DFT results

1. tetragonal CSn3 (P-4m2): DFT-r2SCAN (remark: doubtful: it includes the strain energy of another functional's geometry) E_f 0.7 eV atom⁻¹
2. monoclinic CN5Nb2Zr4 (Pm): DFT-PBE (remark: doubtful: it includes the strain energy of another functional's geometry) E_f -1.4 eV atom⁻¹
3. trigonal C2N2TiW3 (P3m1): DFT-PBE (remark: doubtful: it includes the strain energy of another functional's geometry) E_f -0.5 eV atom⁻¹
4. rhombohedral CRu4Si3 (R3): DFT-PBEsol E_f -0.3 eV atom⁻¹
5. tetragonal CuO2Zn (P-4m2): DFT-PBE E_f -0.9 eV atom⁻¹
6. orthorhombic N2SnZn (Ima2): DFT-PBEsol (remark: doubtful: it includes the strain energy of another functional's geometry) E_f 0.1 eV atom⁻¹
7. rhombohedral B2Mn2O7Sr (R32): PBE+U E_f -2.5 eV atom⁻¹
8. SnPtS4 (P2/m): rev-vdW-DF2 E_f -0.5 eV atom⁻¹